At the DFT (r2SCAN) level, ScRh2Sn [No. 225] shows a total magnetic moment per atom of 0.18 μB per atom.
According to hybrid DFT (HSE06), HfSe2S [No. 11] has a theoretical Eg (direct) of 1.36 eV.
According to phonons alone in PBEsol, at 300 K, CsAlSi [P4/nmm] has a 300 K mean free path of conduction electrons of 9.2 nm.
At the PBE, for the best-conducting or the mean polarisation level, CaPd2Al3 [No. 191] (wavelength: 633, thickness: 10) shows a first plasmon energy Ep (best-conducting or mean polarisation) of 14.91 eV.
According to DFT (r2SCAN), cadmium metagermanate perovskite has a static relative permittivity εs entering the polaron model of 19.4.
At the r2SCAN+rVV10 level, Re3B2 [No. 164] shows a total magnetic moment per atom of 0.00 μB per atom.
In experiments on Ca3MgSi2O8 (P21/c), the linear thermal expansion coefficient is 13.4 10⁻⁶/K (merwinite, 273 to 1473 K). At the r2SCAN, quasi-harmonic to first order level, tricalcium magnesium disilicate (Ca3MgSi2O8) [No. 14] shows a r²SCAN orientation-averaged coefficient of linear thermal expansion at 300 K of 10.4 ppm/K, a mean linear CTE (300–1000 K, r2SCAN) of 11.9 ppm/K, a Grüneisen γ (300 K, r²SCAN) of 1.31 and a r2SCAN thermal pressure coefficient at 300 K of 3.31 MPa/K.
According to a learned potential, in random cells that it relaxed and DFT didn't, BaIn2Al2 [No. 139] (pair: Al In) has an E_ord (MLIP energies, cells relaxed with the MLIP and not DFT) of 8 meV atom⁻¹.
According to hybrid DFT (HSE06), CuMgAlSe3 [No. 8] has a total magnetic moment per atom of 0.00 μB per atom.
At the DFT (r2SCAN) level, Li2YCu2Si2 [No. 194] shows a density ρ of 4.20 g/cm³, an energy above the convex hull of competing phases of 28 meV atom⁻¹, an atomisation energy per atom of 3.94 eV atom⁻¹ and a density of states at the Fermi level of 0.36 per eV per atom.
According to hybrid DFT (HSE06), RbHg2TaF8 [No. 163] has a formation enthalpy of -2.63 eV atom⁻¹.
According to DFT-PBEsol, Ni3Cd2S2 [No. 166] has a total magnetic moment per atom of 0.00 μB per atom.
According to DFT (r2SCAN), LiTaH4 [No. 141] has a total magnetic moment per atom of 0.00 μB per atom.
At the r2SCAN+rVV10 level, aluminum monosulfide (AlS) [No. 58] shows a formation enthalpy of -0.96 eV atom⁻¹.
According to DFT-PBEsol, Pa2AsP [No. 166] has an intrinsic resistivity at 300 K of 12.4 micro-ohm cm.
At the r2SCAN+rVV10 level, calcite-type AlBO3 [R-3c] shows a formation enthalpy of -3.01 eV atom⁻¹.
At the hybrid DFT (HSE06) level, Cs3Nb(O2)4 [No. 121] shows a theoretical Eg (direct) of 4.83 eV.
At the r2SCAN+rVV10 level, Sc2OCl2 [No. 166] shows a formation enthalpy of -2.70 eV atom⁻¹.
At the DFT (r2SCAN) level, YbPtGa2 [No. 63] shows a spin polarization P of the electric current (P < 0 for minority spin) of 0.0 %.
According to DFT (r2SCAN), Li4BN2(N3) [No. 166] has a total magnetic moment per atom of 0.00 μB per atom.
At the r2SCAN+rVV10 level, Rb2TlSbI6 [P-1] shows a mean atomic volume of 45.9 Å^3/atom.
At the DFT (r2SCAN) level, ScOF [P21/m] shows a formation enthalpy of -4.05 eV atom⁻¹.
According to PBE+D3, SbOF [R3] has a formation enthalpy of -1.70 eV atom⁻¹.
At the DFT (r2SCAN) level, Ba2PtIrN2 [No. 47] shows a formation enthalpy of -0.72 eV atom⁻¹.
In the lab, ZrNiSn (F-43m) shows a density of 7.81 g/cm³ (MgAgAs type, X-ray density, X-ray powder diffraction). According to DFT (r2SCAN), half-Heusler ZrNiSn [F-43m] has a density ρ of 7.81 g/cm³, an energy above the convex hull of competing phases of -204 meV atom⁻¹ and an atomisation energy per atom of 5.29 eV atom⁻¹.
According to r2SCAN+rVV10, from the optical spectrum, Sr2PtAgP2 [Pmma] has a conduction-electron plasma energy of 3.51 eV.
According to PBEsol, quasi-harmonic to first order, Al5Si5C6N4 [P3m1] has a mean linear thermal expansivity at 300 K calculated with the PBEsol functional of 2.6 ppm/K, an average linear thermal expansion coefficient from 300 to 1000 K calculated with PBEsol of 4.6 ppm/K, a thermodynamic Gruneisen parameter γth from PBEsol at T = 300 K of 0.69 and a PBEsol thermal pressure coefficient at 300 K of 1.58 MPa/K.
At the r2SCAN+rVV10 level, KMo3Se9 [No. 1] shows a theoretical electronic band gap of 0.00 eV.
According to DFT (r2SCAN), RbSrBiO3 [No. 173] has a formation enthalpy of -1.96 eV atom⁻¹.
At the DFT-PBEsol level, Y5Ge3 [No. 193] shows a minimum plasma energy ħω_p over all directions of 1.61 eV, a maximum plasma frequency over all directions of 1.75 eV, an rms Fermi velocity of 2.19 10⁵ m/s, a product of bulk resistivity and electron mean free path of 42.2 10⁻¹⁶ Ω m², a resistivity–mean free path product along the most favorable axis of 33.3 10⁻¹⁶ Ω m² and a worst-axis ρλ product of 48.7 10⁻¹⁶ Ω m².
At the DFT (r2SCAN) level, Hf3Zr3ReBi2 [No. 189] shows a mean atomic volume of 22.5 Å^3/atom.
In experiments on Ge2Sb2Te5 (P-3m1), the optical gap is 0.5 eV (hexagonal). According to r2SCAN+D4, hexagonal GST [No. 164] has a theoretical Eg (direct) of 0.37 eV.